First-principles data

With rev-vdW-DF2, we obtain for a Pb-for-Sb substitution (Pb_Sb) in A15 SbV₃ (on 1 of 8 sublattice sites) an electronic density of states near the Fermi level (within about 0.4 eV) of 0.949 states/eV per atom.

Calculations on CoNi₄RuTa₂ [Cmmm, #65] with DFT-PBEsol yield a mean atomic volume of 12 Å3/atom.